We ran PET-OMat-S (machine-learned potential) on monoclinic iron cobalt nickel boride (Fe₂CoNiB₄) (Pm) (+2% biaxial strain in the (001) plane) and found that its E(ε) − E(0) is 7.974 meV per atom and its average of the two in-plane principal stresses (tension taken as positive) is 7.966 GPa.

When SiGe5N8 (Pm) (+1.6% biaxial strain in the (001) plane, other dimensions held) is calculated with DFT-PBE, the electron band mass is 0.25 m_e.

We ran PBE0@PBE on hexagonal Br5 Mg4 P1 (P-62m) (on the lattice of Mg4PCl5) and found that its calculated Eg^dir is 4.508 eV.

We ran DFT-r2SCAN on monoclinic platinum palladium nickel germanide (Pt₂PdNiGe₄) (Pm) (-4.5% uniaxial strain along [001]) and found that its D(E) averaged from about 0.2 eV below to about 0.2 eV above EF is 0.236 states/eV per atom.